compound, case, method, remark, ground-state spin multiplicity
gaseous TaH2F⁻, anion of: fluorodihydridotantalum, ωB97M-V//ωB97X-D3(BJ), a ground state's spin is unsure, 4
gaseous MnMe(CO)2, name: dicarbonyl(methyl)manganese, ωB97M-V//ωB97X-D3(BJ), -, 5